[HSE06 ΔSCF on r2SCAN+rVV10 geometries] amorphous SiO2 with 4.1 OH per nm², C atom (in a molecule with no bond to the surface; bonded to O and Co; one of 6 alike) of intact adsorbed dicobalt hexacarbonyl tert-butylacetylene, coverage 0.69 per nm² (remark: its lab check passed, but had no case like this; one small patch, and a learned potential made the glass; the surface is metastable, as it has a lower form; less sure, as electrons probably drifted into a level that the hole pulls down): carbon 1s ionisation energy referred to the adsorbate-free surface's vacuum level after calibration against a single measured line = 293.04 eV
[r2SCAN ΔSCF on r2SCAN+rVV10 geometries] hydroxyl-covered monoclinic HfO2(-111) with OH densities of 2.3 nm⁻² (terminal) and 2.3 nm⁻² (bridging), C atom (in C5HF6O2; bonded to 3 F and C; one of 2 alike) of reacted hexafluoroacetylacetone (enol) (split into C5HF6O2 (on Hf) and H (on O)), at a coverage of 0.76/nm² (remark: its lab check passed, but had no case like this; other products may be lower): carbon 1s ionisation energy referred to the adsorbate-free surface's vacuum level after calibration against a single measured line = 297.54 eV